When Ca₂MgO₃ (space group P3̄m1, trigonal) is calculated with r2SCAN meta-GGA, the formation energy is -3.07 eV/atom.

When SrCa₃Pt (space group Cmmm, orthorhombic) is calculated with r2SCAN meta-GGA, the formation energy is -0.49 eV/atom.

When CaMgS₂ (space group R3̄m, rhombohedral) is calculated with HSE06 hybrid DFT, the formation energy is -1.93 eV/atom.

When EuNiIn₅ (space group P4/mmm, tetragonal) is calculated with BEEF-vdW, the formation energy is -0.27 eV/atom.

When MnGa₇(BF₄)₈ (space group P1, triclinic) is calculated with r2SCAN meta-GGA, the formation energy is -2.62 eV/atom.

We ran r2SCAN meta-GGA on Y₁₅CrO₁₆(O₂)₈ (space group Cm, monoclinic) and found that its formation energy is -3.12 eV/atom.

When CaW₃₁ (space group Fm3̄m, cubic) (spin-unpolarized) is calculated with r2SCAN meta-GGA, the formation energy is 0.11 eV/atom.

When Sr2Ge2Bi (space group P4/mbm) is calculated with r2SCAN meta-GGA, the formation energy is -0.68 eV/atom.

We ran r2SCAN meta-GGA on HoPtIn (space group P6̄2m, hexagonal) and found that its formation energy is -1.15 eV/atom.

We ran r2SCAN+rVV10 on CdGe₂O₅ (space group P1̄, triclinic) and found that its formation energy is -1.77 eV/atom.

When Ru2P (space group Pnma) is calculated with r2SCAN meta-GGA, the formation energy is -0.45 eV/atom.

We ran r2SCAN+rVV10 on NaSrBi₂ (space group P4/mmm, tetragonal) and found that its formation energy is -0.69 eV/atom.